Simulation summary

Q: What does PBE+U give for rhombohedral B6Eu4Fe3 (R-3m, rhombohedral)?
A: The lattice constant a is 5.421 angstrom and the c is 22.47 angstrom.

Q: What does DFT (PBEsol) give for monoclinic C5HfTa2W2 (C2, monoclinic) (8 GPa)?
A: The lattice constant a is 6.406 angstrom, the b lattice parameter is 5.157 angstrom, the c is 6.595 angstrom, the calculated density is 14.76 g/cm^3, the average nearest-neighbor distance ⟨dNN⟩ is 2.166 angstrom and the ⟨d⟩ from the Hf site to its 6 NNs is 2.259 angstrom.